rev-vdW-DF2 predicts that Hf5FeAg4 (P4/mmm, no. 123) has a density of states within about 0.2 eV of the Fermi level of 0.929 states/eV per atom, a spin polarisation near the Fermi level of 6.58 % and a largest spin moment on one atom of 0.547 μB.

r2SCAN+rVV10 gives MoSn2S4Se2 (C2/m, no. 12) ((001) plane strained biaxially by +1%) a density of states within about 0.2 eV of the Fermi level of 0.219 states/eV per atom, a spin polarisation near the Fermi level of 70.05 %, a largest spin moment on one atom of 1.667 μB, an energy relative to the unstrained cell of 2.073 meV/atom and a mean in-plane stress, positive in tension of 1.359 GPa.

r²SCAN predicts that Zr3W2 (I4/mmm) has a density of states within about 0.2 eV of the Fermi level of 1.379 states/eV per atom, a shear modulus (Hill average) of 35.49 GPa, a Young's modulus (Hill average) of 97.16 GPa, an elastic constant C11 of 189.7 GPa, an elastic constant C12 of 107.8 GPa and an elastic constant C13 of 94.38 GPa.

r²SCAN gives FeNiPt2 (P-1, no. 2) a density of states within about 0.2 eV of the Fermi level of 0.575 states/eV per atom, a spin polarisation near the Fermi level of -51.22 % and a largest spin moment on one atom of 3.403 μB.

r²SCAN predicts that PtCu3Al6 (P3m1, no. 156) ((0001) plane strained biaxially by +2.4%) has a density of states within about 0.2 eV of the Fermi level of 0.256 states/eV per atom, an energy relative to the unstrained cell of 13.94 meV/atom and a mean in-plane stress, positive in tension of 5.872 GPa.

r²SCAN gives Sc6RuSe2 (P-62m, no. 189) a density of states within about 0.2 eV of the Fermi level of 0.913 states/eV per atom.

LAK gives Cu3In2Sb (P4/mmm, no. 123) a density of states within about 0.2 eV of the Fermi level of 0.340 states/eV per atom.

r2SCAN+D3(BJ) gives ZnGa3 (P4/mmm, no. 123) (uniaxial [110] strain of +1.5%) a density of states within about 0.2 eV of the Fermi level of 0.369 states/eV per atom and a mean Fermi velocity of 12.75 10⁵ m/s.

PBEsol gives Mn3Ge (Pm-3m, no. 221) (+3% strain along the [001] axis, no transverse cell relaxation) a density of states within about 0.2 eV of the Fermi level of 1.179 states/eV per atom, a mean Fermi velocity of 1.839 10⁵ m/s, a spin polarisation near the Fermi level of 52.63 %, a largest spin moment on one atom of 1.751 μB, a magnetocrystalline anisotropy (positive for an easy axis) of -0.054 meV/atom and a magnetocrystalline anisotropy per volume (positive for an easy axis) of -0.724 MJ/m³. In the lab, unstrained Mn3Ge (D0_19, P63/mmc) shows an ordered moment of 2.4 μB (for Mn, 77 K, composition Mn3.4Ge). In the lab, unstrained Mn3Ge (D0_22, I4/mmm) shows a magnetic anisotropy constant of 0.91 MJ/m³ (298 K).

WC predicts that Hf4O5 (I4/m) has a density of states within about 0.2 eV of the Fermi level of 0.330 states/eV per atom.

vdW-DF2 gives Fe4Co2PtNi3 (Amm2, no. 38) (12 GPa) a density of states within about 0.2 eV of the Fermi level of 0.899 states/eV per atom, a spin polarisation near the Fermi level of -19.31 % and a largest spin moment on one atom of 2.553 μB.

r2SCAN+D3(BJ)-ATM gives dititanium trisulfide (R-3, no. 148) (uniaxial [11-20] strain of +3%) a density of states within about 0.2 eV of the Fermi level of 0.598 states/eV per atom, an energy relative to the unstrained cell of 6.838 meV/atom and a uniaxial stress, positive in tension of 4.060 GPa.